## amorphous InGaZnO4 (cooled at 270 K/ps), O atom (bonded to 2 In and 1 Ga; 1.74 Å from the defect) at interstitial H (charge -1; as a hydroxyl; nearest metals In at 2.5 Å, In at 2.5 Å, In at 2.8 Å, Zn at 2.8 Å and In at 3.0 Å)
DFT (r2SCAN) results
remark: such values missed their lab check; a learned potential made the glass; metals trap two of the electrons, and in HSE06 such forms are almost never as stable as charge +1
¹⁷O quadrupole coupling constant (C_Q): -2.68 MHz
ηQ: 0.86